First-principles data

## HCl-mediated Si–O bond scission in the SiO2 model cluster Si(OH)3-OSiH3 in water, 3 extra explicit H2O, [preassociated etchant] = 1 M, associative mechanism
ωB97M-V/SMD//B3LYP-D4 results
remark: this method missed its lab check
free energy of the pre-reaction complex with respect to the isolated reactants at 25 °C: 13.9 kJ mol⁻¹
G_rel of the 1st TS (Si–Cl formation with 2-fold H transfer, 25 °C, separated reactants as reference): 82.5 kJ mol⁻¹
G(TS2) − G(separated reactants) for the Si–O bond-breaking step at 25 °C: 85.3 kJ mol⁻¹
ΔG_PC relative to isolated reactants (T = 25 °C): 53.6 kJ mol⁻¹

## ferroelectric lithium tantalate, Ta-site Sb
HSE06 hybrid DFT results
remark: the host's gap is unsure
(0/2-) defect level above the top of the valence band: 4.52 eV
(0/2-) defect level below the bottom of the conduction band: 0.97 eV

## Si(001)–SiO2 interface model 2, Si atom (bonded to 3 O at 1.62 to 1.64 Å and 1 Si at 2.43 Å; 1.3 Å from the defect's centre; 2.9 Å into the amorphous SiO2 from the interface) at an O vacancy (charge 0; 3.9 Å into the amorphous SiO2 from the interface) in a stack
HSE06 ΔSCF results
remark: atoms' shifts narrowly missed their lab check; one small model of the interface; the frozen core made Si's shifts 12% too large in test molecules
XPS binding-energy shift of Si 2p from the same atom's defect-free value: -0.49 eV

## 4H-silicon carbide, diffusion of the Sb_{Si}-V_{Si} complex, path: the lowest for long-range travel, charge -2
r2SCAN meta-GGA results
remark: a rival form or path lies close; the supercell may bias an open shell's anisotropy; not checked against measurements
activation energy for migration under hydrostatic strain, volume change -1.5%: 2.696 eV
activation energy for migration under hydrostatic strain, volume change +1.5%: 2.785 eV
migration barrier E_m (ε_biaxial = -2%, (001) plane): 2.604 eV
migration barrier E_m (ε_biaxial = +2%, (001) plane): 2.870 eV
E_m under [100] uniaxial stress at -1% strain (most favourable orientation): 2.621 eV
E_m under [100] uniaxial stress at +1% strain (most favourable orientation): 2.726 eV

## aqueous oxidation of the Si-Si bond of Si(SiH3)(OH)2-SiH3 (a cluster model of silicon) by H2O2 with H3O⁺, 3 additional explicit water molecules, 1 M preassociated etchant, stepwise oxidation
LC-ωPBE-D3(BJ)/SMD//B3LYP-D4 results
remark: this method missed its lab check; the change with temperature is unreliable
common logarithm of the transition-state theory (TST) rate per bond per second with 1 molar pre-associated etchant at 80 °C: -4.5

## Ir [Fm-3m], free-standing 0.22 nm thick (111) film, 1 atomic layer, 300 K, current along [1-21]
RPBE on rescaled r2SCAN geometries results
remark: not checked against measurements; the relaxation wasn't fully converged
width-normalised Sharvin conductance G_Sh/W: 9.42 G₀/nm
ballistic conductance per unit cross-sectional area: 3.25 ×10¹⁵ S/m²
(G_bal/A)/(G_bal/A)_bulk: 1.65
conductivity normalised by its bulk value at the same constant τ: 1.69
percentage of ballistic conductance carried by majority-spin electrons: 31 %

## rhenium [No. 194], (0001) intrinsic stacking fault with ...ABABCBCB... stacking, 3% tensile strain normal to the plane, including the work done against the constant normal stress
r2SCAN meta-GGA results
remark: not checked against measurements
fault energy per unit area: 39.4 mJ/m²

## Si-N bond breaking in silicon nitride (modeled by the cluster Si(OH)3-NHSiH3) by H2O with assistance from 1,2-ethanediamine in aqueous solution, with 3 extra explicit water molecules and 1 M etchant, via an associative route
ωB97M-V/C-PCM//B3LYP-D4 results
remark: this method missed its lab check
ΔG_PC relative to isolated reactants (T = 25 °C): -9.1 kJ mol⁻¹

## the aqueous cleavage of the Si-N bond of Si(NH2)3-N(SiH3)2 (a cluster model of silicon nitride) by H3PO4 with H3O⁺, 3 further explicit waters, etchant at 1 mol/L, its parts already together, associative path
B3LYP-D4/C-PCM results
remark: this method missed its lab check; probably overstates the barrier, as another protonated group would leave first; ωB97M-V's Si-N barriers are far below those from measured etch rates
free energy rise between the two structures that determine the ωB97M-V barrier (25 °C): 48.9 kJ mol⁻¹

## alpha-quartz silica, interstitial F atom paired with an interstitial F atom, charge -1, spin 1/2, about C1 symmetry, nucleus: F with 1 Si at 1.70 Å, part of the defect, 2.46 Å from the atom with the most spin
PBEsol on HSE06 geometries results
remark: this charge is never the stable one; HSE06, which gave the structure, may spread the hole too far; in a test radical the isotropic part was over 25% off the all-electron value
¹⁹F isotropic hyperfine interaction A_iso: -13.8 MHz
¹⁹F dipolar hyperfine coupling T (A∥ = A_iso + 2T): 24.4 MHz

## bare Mo(110), ordered monolayer of the thiol C10H5F17S (R-SH → RS* + ½ H2, R = 1H,1H,2H,2H-perfluorodecyl), 2.38 molecules per nm², 1 per cell
optB88-vdW on rev-vdW-DF2 geometries results
remark: not checked against measurements
grafting energy per molecule from the vapour onto the ungrafted surface (favourable when negative): -3.55 eV

## breakup of the free negative ion BS⁻ into atomic boron and S⁻
ωB97M-V//ωB97X-D3(BJ) results
remark: not checked against measurements
dissociation energy D_0: 6.01 eV

## free-standing puckered SnS ML with Zn at one Sn site
HSE06 hybrid DFT results
remark: depends on the cell's size; one charge is never the lowest in HSE06 (negative U); an unsure charge correction; such values missed their lab check
(2+/+) defect level above the top of the valence band: 0.29 eV
(2+/+) defect level below the bottom of the conduction band: 1.94 eV
(+2/+1) charge transition level relative to the vacuum level: -4.92 eV

## trigonal yttrium oxyfluoride, F-site Si, Δμ_i = 0 for all elements, relative to the elemental phases
rev-vdW-DF2 with HSE06 band edges results
remark: an unsure finite-size correction; not checked against measurements
midgap formation energy: 8.76 eV
defect charge state q (E_F at midgap): 3 e

## a-In–Ga–Zn–O with cation ratio In:Ga:Zn = 1:2:1, O atom (bonded to 2 In and 2 Ga; to 1 In and 2 Ga without the defect; 3.54 Å from the defect) at interstitial H (charge -1; as a hydroxyl; nearest metals Ga at 2.3 Å, In at 2.4 Å, Ga at 2.6 Å, Zn at 2.6 Å and In at 2.6 Å)
r2SCAN meta-GGA results
remark: such values missed their lab check; a learned potential made the glass; metals trap two of the electrons, and in HSE06 such forms are almost never as stable as charge +1; includes a lasting rearrangement of the glass
¹⁷O quadrupolar coupling constant C_Q: -3.48 MHz
electric field gradient asymmetry parameter: 0.46

## gas-phase electron-impact dissociative ionization e + Zn(O2CH)2 → Zn(O2CH)⁺ + O2CH + 2e
CCSD(T)//ωB97X-D3(BJ) results
remark: not checked against measurements
0 K thermochemical limit for the reaction: 13.03 eV